Simulation summary

K3NaHfTe4 (Pnma) by r2SCAN+rVV10 -> calculated Kane energy parameter of the lowest vertical band-to-band transition 0.00 eV
barium disulfide (BaS2) (I4/mcm) by r2SCAN+rVV10 -> calculated Kane energy parameter of the lowest vertical band-to-band transition 0.00 eV